Calculated properties

trigonal NaCaLaBr6 (P3, no. 143), -1.5% biaxial strain in the (11-20) plane / DFT-PBEsol / low-frequency dielectric constant: 11.4
tetragonal InAlN2 (P-4m2, no. 115), at 3 GPa / DFT-PBEsol (remark: doubtful) / low-frequency dielectric constant: 10.7
Sn2TaNbO7 (Cm) / DFT-PBEsol / low-frequency dielectric constant: 40.8
rhombohedral Ba4CaSe5 (R-3m, no. 166) / DFT-PBEsol / low-frequency dielectric constant: 13.7
tetragonal Ba2InO3Cl (P4/nmm, no. 129) / DFT-PBEsol / low-frequency dielectric constant: 25.3
BiPO4 (Cmcm) / DFT-PBEsol / low-frequency dielectric constant: 41.2
cubic K3TaS4 (I-43m, no. 217) / DFT-PBEsol / low-frequency dielectric constant: 9.9
trigonal CsKZrF6 (P312, no. 149) / DFT-PBEsol / low-frequency dielectric constant: 6.3
orthorhombic MgZn3STe3 (Pmm2, no. 25) / DFT-PBEsol (remark: doubtful) / low-frequency dielectric constant: 10.7
hexagonal KICl2 (P63/mmc, no. 194) / DFT-PBEsol / low-frequency dielectric constant: 5.6
beta-Ag2CdI4 (I-42m, no. 121), +2.4% biaxial strain in the (100) plane / DFT-r2SCAN / low-frequency dielectric constant: 6.4
triclinic Be2Al2Si2P5N (P1, no. 1), -3.6% uniaxial strain along [100], other dimensions held / DFT-PBEsol (remark: doubtful) / low-frequency dielectric constant: 13.0